- Na2VS2F (C2/m), at 16 GPa: PBEsol+DMFT highest long-lived on-site d-electron moment in the paramagnetic (PM) phase 0.592 μ_B, largest instantaneous d-shell magnetic moment 1.956 μ_B, QP mass enhancement 1.591
- MoWAl2Co4 (Amm2): PBEsol+DMFT highest long-lived on-site d-electron moment in the paramagnetic (PM) phase 0.309 μ_B, largest instantaneous d-shell magnetic moment 1.761 μ_B, QP mass enhancement 1.435